First-principles data

When MnRb₂SeS₂ [No. 12] is calculated with r2SCAN+rVV10 shifted to the HSE06 gap, the direct optical absorption coefficient α at λ = 589 nm is 5.5 per μm and the ideal solar cell efficiency η (thickness L = 0.5 μm, direct absorption) is 28.4 %. When P-62m CaAgAs(0001) on I41/amd CaCrO4(100) is calculated with r2SCAN+rVV10 with HSE06 band edges (remark: this method missed its lab check), the conduction band offset of CaAgAs with respect to CaCrO₄ is 0.16 eV. When RhTe(101̄0) [P6₃/mmc] deposited on NbP(001) [I4₁md] is calculated with r2SCAN+rVV10 (remark: the work of separation and contact potential missed their lab checks), the work of separation per unit area is 1.32 J m-2 and the contact potential difference (CPD) is 0.21 eV. We ran a dielectric-dependent hybrid with spin–orbit coupling on the Ba₀.₅Pb₀.₅Zr₀.₅Sn₀.₅O₃/LaLuO₃ heterojunction on a (001) Ba₀.₅Pb₀.₅Zr₀.₅Sn₀.₅O₃ substrate (remark: the hole barrier from the first layer into the second missed its lab check) and found that its valence band offset of Ba₀.₅Pb₀.₅Zr₀.₅Sn₀.₅O₃ with respect to LaLuO₃ is -0.092 eV. We ran HSE06 with spin–orbit coupling on valence-band holes in barium calcium telluride (BaCa₂Te₃) [No. 164] and found that its absolute Seebeck coefficient S(T = 300 K) at doping level N = 1e+21 cm⁻³ is 19 μV K⁻¹. When electrons in the conduction band of pyrochlore In₂Pt₂O₇ is calculated with HSE06 with spin–orbit coupling, the absolute Seebeck coefficient S(T = 600 K) at doping level N = 1e+21 cm⁻³ is -127 μV K⁻¹. When Ni on Mg's site in Bi2Mg4O9 [P-3c1] (site 4d at 1/3 2/3 0.02) is calculated with r2SCAN with HSE06 band edges, the zero-phonon energy for hole capture at a centre of charge +1 is 1.44 eV. We ran r2SCAN with spin–orbit coupling on lithium rhenium oxide (Li₂ReO₃) [No. 167] and found that its Re orbital moment for magnetization along the c axis is -0.105 μB and its orbital moment μ_L of Re for spins parallel to the a axis is -0.127 μB. We ran r2SCAN+rVV10 and r2SCAN on silver indium aluminum telluride (AgInAl₄Te₈) [No. 5] and found that its hole effective mass including the polaron correction is 0.71 m0. We ran r2SCAN+rVV10 on NbAs(001) [I4₁md] deposited on CaZn₂As₂(0001) [P3̄m1] and found that its interfacial dipole energy is 0.50 eV. We ran HSE06 with spin–orbit coupling on La₃Ge₃Cl₂ [No. 12] and found that its Seebeck coefficient α without doping (second most conductive axis, T = 300 K) is 9 μV K⁻¹, its Seebeck coefficient α without doping (second most conductive axis, T = 600 K) is 6 μV K⁻¹ and its Seebeck coefficient α without doping (second most conductive axis, T = 900 K) is -7 μV K⁻¹. We ran r2SCAN with spin–orbit coupling on TiMnGeO₆ [No. 102] and found that its Mn orbital moment for magnetization along the c axis is -0.014 μB and its orbital moment μ_L of Mn for spins parallel to the a axis is -0.015 μB.